Task: estimate the HISS + transition-state theory with r2SCAN prefactors result for interstitial H in amorphous In-W oxide (In:W = 14:1) (156-atom sample no. 6) (remark: a learned potential made the glass; the activation energy is too high, to judge by measurements on In-Ga-Zn oxides).
Answer: activation energy of the defect's diffusivity (charge +1, 100 to 400 °C) 1.56 eV and log10 of the diffusivity's Arrhenius prefactor in cm²/s (charge +1, 100 to 400 °C) -1.1

Q: What does r2SCAN + transition-state theory give for interstitial hydrogen in amorphous indium hafnium oxide (In:Hf = 5:1) (simulation cell of 155 atoms, sample ID 1) (remark: a learned potential made the glass; the activation energy is too high, to judge by measurements on In-Ga-Zn oxides)?
A: The activation energy of the defect's diffusivity (charge +1, 100 to 400 °C) is 1.25 eV and the log10 of the diffusivity's Arrhenius prefactor in cm²/s (charge +1, 100 to 400 °C) is -1.3.